{"formula": "α-Al₂O₃", "case": "zirconium on the aluminum site adjacent to yttrium on the aluminum site (Zr_Al–Y_Al), net charge -1, spin quantum number 1, approx. C1 local symmetry", "xc": "DD-PBE0 on HSE06 geometries", "total net spin on aluminum atoms [electrons]": 0.06, "total net spin on oxygen atoms [electrons]": 0.53, "total net spin on yttrium atoms [electrons]": 0.30, "total net spin on zirconium atoms [electrons]": 1.11}
{"formula": "w-AlN", "case": "lithium on the aluminum site adjacent to hafnium on the aluminum site (Li_Al–Hf_Al), q = 0, S = 1/2, approximately C1 symmetry", "xc": "r2SCAN on HSE06 geometries", "total net spin on aluminum atoms [electrons]": 0.00, "total net spin on hafnium atoms [electrons]": 0.00, "total net spin on lithium atoms [electrons]": 0.03, "total net spin on nitrogen atoms [electrons]": 0.97}